## Pnma TiSi(110) on P63/mmc K3Bi(10-11)
r2SCAN+rVV10 results
remark: this method failed a lab check: work of separation
separation work: 0.80 J m⁻²

## Zn2V2O7(021) covered by LaRh2(110)
r2SCAN+rVV10 results
d_min (film–substrate): 2.23 Å
interface dipole barrier: -2.75 eV

## LaRh2/c-BN(001)
r2SCAN with HSE06 band edges results
remark: this method failed its lab check
n-type barrier height: 3.68 eV
p-type barrier height: 2.10 eV

## ScB2/AlP(110)
DFT (r2SCAN) results
interface energy per unit area: 1.32 J m⁻²

## ZrMo2/GaN(10-10)
DFT (r2SCAN) results
interface energy per unit area: 0.56 J m⁻²

## Pmmn TaNi3(001) on R-3m MgCN2(01-12)
r2SCAN+rVV10 results
remark: this method failed a lab check: work of separation
separation work: 1.02 J m⁻²

## YScO3(001) covered by orthorhombic CaSnO3(001)
r2SCAN+rVV10 with HSE06 band edges results
hole barrier from CaSnO3 into YScO3: -0.69 eV
electron barrier from YScO3 into CaSnO3: -2.79 eV

## amorphous Al0.8Ca0.2O1.4 on 4H-SiC
r2SCAN with hybrid band edges results
remark: a learned potential made the glass; this method failed a lab check: barrier for electrons
electron barrier from 4H-SiC into Al0.8Ca0.2O1.4: 1.349 eV

## Na_i at the SiO2/Si(001) interface (interface model with a dimer), at a coverage of 0.42 × 10¹⁴ atoms cm⁻²
DFT (r2SCAN) results
remark: includes band bending; an idealized interface; this method failed its lab check
ΔV_dopant (electron energy, SiO2 − Si): -0.66 eV

## InAs covered by a-Ca0.6Hf0.4O1.4
r2SCAN with hybrid band edges results
remark: a learned potential made the glass; this method failed its lab check
electron barrier from InAs into Ca0.6Hf0.4O1.4: 3.398 eV
hole barrier from InAs into Ca0.6Hf0.4O1.4: 2.322 eV

## HfSiO4(100) covered by Cu(111)
r2SCAN+rVV10 results
d_min (film–substrate): 1.98 Å
interface dipole barrier: 0.34 eV

## N in place of Si at the interface of C49-TiSi2(010) on Si(001), 1.69×10¹⁴ per cm²
DFT (r2SCAN) results
remark: another sort of site lies lower; the contact is strongly strained; an idealized interface; this method failed its lab check
ΔE_seg (bulk Si → interface): -2.61 eV
ΔE_seg from C49-TiSi2: -2.50 eV
partitioning energy of the impurity between C49-TiSi2 and Si, referenced to bulk Si: -0.11 eV